Calculated properties

1. Hf3Pt4Bi4 in I-42m: DFT (r2SCAN) nearest-neighbour Hf–Pt distance 2.69 angstrom, nearest-neighbour Pt–Bi distance 2.76 angstrom